Within r²SCAN, AgRhSe4 (P2/m) (remark: metallic, and in good metals electrons carry most of the heat) is found to have a K/G of 1.55, a longitudinal sound velocity v_L of 3.65 km s⁻¹, a shear wave velocity of 2.15 km s⁻¹, a Debye velocity of 2.38 km s⁻¹, a Debye temp. of 253 K and a κ_min of 0.56 W m⁻¹ K⁻¹.
Mn2CrVTe6 (R3) was studied in r2SCAN+rVV10 (remark: metallic, and in good metals electrons carry most of the heat), where its K/G equals 2.15, its longitudinal sound velocity v_L equals 3.85 km s⁻¹, its shear wave velocity equals 2.06 km s⁻¹, its Debye velocity equals 2.30 km s⁻¹, its Debye temp. equals 233 K and its κ_min equals 0.51 W m⁻¹ K⁻¹.
hexagonal La3NiAl3Si2 (No. 189) was studied in r²SCAN (remark: metallic, and in good metals electrons carry most of the heat), where its K/G equals 2.06, its longitudinal sound velocity v_L equals 4.91 km s⁻¹, its shear wave velocity equals 2.66 km s⁻¹, its Debye velocity equals 2.97 km s⁻¹, its Debye temp. equals 317 K and its κ_min equals 0.73 W m⁻¹ K⁻¹.
MnBO3 (P-1) was studied in r2SCAN+U, where its K/G equals 2.04, its longitudinal sound velocity v_L equals 8.10 km s⁻¹, its shear wave velocity equals 4.41 km s⁻¹, its Debye velocity equals 4.92 km s⁻¹, its Debye temp. equals 701 K and its κ_min equals 2.2 W m⁻¹ K⁻¹.
orthorhombic CrAu5 (No. 65) was studied in r²SCAN (remark: metallic, and in good metals electrons carry most of the heat), where its K/G equals 4.81, its longitudinal sound velocity v_L equals 3.32 km s⁻¹, its shear wave velocity equals 1.34 km s⁻¹, its Debye velocity equals 1.52 km s⁻¹, its Debye temp. equals 175 K and its κ_min equals 0.50 W m⁻¹ K⁻¹.
rhombohedral calcium silicofluoride (No. 148) was studied in r²SCAN, where its K/G equals 0.59, its longitudinal sound velocity v_L equals 3.70 km s⁻¹, its shear wave velocity equals 2.66 km s⁻¹, its Debye velocity equals 2.88 km s⁻¹, its Debye temp. equals 360 K and its κ_min equals 0.89 W m⁻¹ K⁻¹.
hexagonal Y10RuAl3 (No. 194) was studied in r²SCAN (remark: metallic, and in good metals electrons carry most of the heat), where its K/G equals 2.11, its longitudinal sound velocity v_L equals 4.37 km s⁻¹, its shear wave velocity equals 2.36 km s⁻¹, its Debye velocity equals 2.63 km s⁻¹, its Debye temp. equals 260 K and its κ_min equals 0.56 W m⁻¹ K⁻¹.
Within r²SCAN, monoclinic Ba3Pd4In2 (No. 12) (remark: metallic, and in good metals electrons carry most of the heat) is found to have a K/G of 2.83, a longitudinal sound velocity v_L of 3.18 km s⁻¹, a shear wave velocity of 1.56 km s⁻¹, a Debye velocity of 1.75 km s⁻¹, a Debye temp. of 173 K and a κ_min of 0.39 W m⁻¹ K⁻¹.